Computed values

compound & symmetry & system & method & remark & result \\
\hline
H atom transfer from adsorbed CH$_{2}$CHCH$_{2}$ to the Al-terminated Ni$_{2}$Al$_{3}$(10$\bar{1}$1) surface, leaving CH$_{2}$CHCH* & - & - & optB88-vdW//rev-vdW-DF2 & not checked against measurements & reaction energy with each species adsorbed separately 0.13 eV \\
fivefold-coordinated site on the α-AlF$_{3}$ (01$\bar{1}$2) surface & - & reaction Al* + 3 F* + PEt3(g) → Al vacancy + AlF3(PEt3)(g) at a top Al atom (originally bonded to 5 F), periodic surface cell, 1.92 nm² in area & HSE06-D3(BJ)//r²SCAN+rVV10 & not checked against measurements & energy of the overall reaction per atom removed 3.45 eV \\
In-Ga-Zn oxide (amorphous, 1:1:2 metal atomic ratio) & - & O atom (of those within 4 Å) whose 1s level changes most at an O vacancy holding one H (charge -1; with two electrons trapped on metals) & r²SCAN ΔSCF & not checked against measurements; a learned potential made the glass; without the cell's charged background, about 0.2 eV higher per unit of positive charge; most sites may ionize in a larger cell; some sites include a lasting rearrangement of the glass; most sites are probably less stable than at charge +1 & chemical shift of the O 1s binding energy with respect to its average in the defect-free film, averaged over the 3 O atoms bound to 1 In and 3 Zn -0.42 eV; mean O 1s binding energy of the 4 sites bound to 3 Zn minus that of all O atoms in the defect-free film -1.07 eV \\
ordered Hf$_{0.5}$Zr$_{0.5}$O$_{2}$ & Pc, no. 7 & La replacing Hf adjacent to Sc replacing Hf, polar orthorhombic phase, Hf and Zr in alternate (001) planes, charge -1, spin 1/2, about C1 symmetry, nucleus: Hf with 7 O at 2.05 to 2.20 Å, 3.12 Å from the atom with the most spin & DD-PBE0 on HSE06 geometries & this charge is never the stable one & spin density integrated over the atom's Voronoi cell -0.005 electrons \\